Crystal  Space group  System  Method  Result
IrTi$_{5}$  Cmmm  -  PBEsol  N(E) within ~0.2 eV of E$_{F}$ 1.361 states/eV per atom; Hill-averaged shear modulus G$_{H}$ 53.71 GPa; Young's modulus (Voigt–Reuss–Hill average) 143.6 GPa; ν$_{VRH}$ 0.337; longitudinal sound velocity v$_{l}$ (polycrystalline) 5.361 km s⁻¹; polycrystalline shear wave velocity 2.656 km s⁻¹
CuY3N  Pm-3m  -  r2SCAN  N(E) within ~0.2 eV of E$_{F}$ 1.276 states/eV per atom; Hill-averaged shear modulus G$_{H}$ 35.67 GPa; Young's modulus (Voigt–Reuss–Hill average) 94.20 GPa; second-order elastic constant C$_{11}$ 130.3 GPa; second-order elastic constant C$_{12}$ 66.11 GPa; second-order elastic constant C$_{44}$ 38.26 GPa
Co$_{2}$BaC$_{2}$  I4/mmm  -  MS1  N(E) within ~0.2 eV of E$_{F}$ 0.289 states/eV per atom
CuAgCoTi  P4mm  at 6 GPa  r2SCAN  N(E) within ~0.2 eV of E$_{F}$ 0.849 states/eV per atom; average v$_{F}$ 2.384 10⁵ m/s; direction-averaged Drude plasma frequency 3.788 eV; unscreened plasma energy in the basal plane 4.005 eV; ω$_{p}$ ∥ c 3.314 eV; ⟨ρλ⟩ (orientational average) 10.80 10⁻¹⁶ Ω m²